First-principles data

1. C12H17NO4S (P21): r2SCAN+rVV10 n(C 2p) per atom summed over filled states 2.7, occupied C 2p band center relative to the valence band maximum -4.78 eV, n(H 1s) per atom summed over filled states 0.6, occupied H 1s band center relative to the valence band maximum -5.71 eV, n(O 2p) per atom summed over filled states 4.7, occupied O 2p band center relative to the valence band maximum -3.42 eV
2. AgCrZrSe4 (Imma, No. 74): r2SCAN n(Ag 4d) per atom summed over filled states 9.8, occupied Ag 4d band center relative to the valence band maximum -3.67 eV, n(Cr 3d) per atom summed over filled states 4.7, occupied Cr 3d band center relative to the valence band maximum -2.33 eV, n(Zr 4d) per atom summed over filled states 2.6, n(Se 4p) per atom summed over filled states 4.7
3. BiIrS (P21/c): r2SCAN n(S 3p) per atom summed over filled states 4.4, occupied S 3p band center relative to the valence band maximum -4.77 eV
4. Ca2IrPt3Sn4 (P-4m2, No. 115): r2SCAN n(Ir 5d) per atom summed over filled states 8.2, Ir 5d-band center vs. EF (occupied states) -2.72 eV, n(Pt 5d) per atom summed over filled states 9.1, Pt 5d-band center vs. EF (occupied states) -3.73 eV, n(Sn 5s) per atom summed over filled states 1.5, Sn 5s-band center vs. EF (occupied states) -8.08 eV
5. La3CuGa10 (Pmmm, No. 47): r2SCAN n(La 5d) per atom summed over filled states 2.1, La 5d-band center vs. EF (occupied states) -2.17 eV, n(La 4f) per atom summed over filled states 0.1, La 4f-band center vs. EF (occupied states) -1.61 eV, n(Cu 3d) per atom summed over filled states 9.7, Cu 3d-band center vs. EF (occupied states) -3.87 eV
6. CaAg5Al7 (Imm2, No. 44): r2SCAN n(Ag 4d) per atom summed over filled states 9.7, Ag 4d-band center vs. EF (occupied states) -5.99 eV, n(Al 3p) per atom summed over filled states 2.4, Al 3p-band center vs. EF (occupied states) -3.74 eV
7. Rb8HBr3Cl4 (R-3m, No. 166): r2SCAN+rVV10 n(Rb 4p) per atom summed over filled states 6.0, occupied Rb 4p band center relative to the valence band maximum -10.35 eV, n(H 1s) per atom summed over filled states 1.6, occupied H 1s band center relative to the valence band maximum -0.03 eV, n(Br 4p) per atom summed over filled states 5.8, occupied Br 4p band center relative to the valence band maximum -2.10 eV
8. C13H14N2O3 (P21, No. 4): r2SCAN+rVV10 n(N 2p) per atom summed over filled states 3.1, occupied N 2p band center relative to the valence band maximum -4.34 eV